formula	space group	case	theory	empty surface states below conduction bottom [eV]	tensile surface stress averaged over directions [N/m]
Na2CuV2O4F6·2H2O (21-1)	P21/c	outermost layer O2F2, subsurface OFH	r2SCAN	0.33	1.0
Ba2CaWN4	Fddd	(001) surface, ending in Ba over Ca	r2SCAN	0.83	0.3